First-principles data

- cubic Sc3InN(100) on top of cubic CdTe(110): r2SCAN+rVV10 (remark: this method failed a lab check: work of separation) interfacial work of separation 1.43 J/m²
- hexagonal V2AlC(0001) on top of rhombohedral BiAlO3(11-20): r2SCAN+rVV10 (remark: this method failed a lab check: work of separation) interfacial work of separation 3.75 J/m²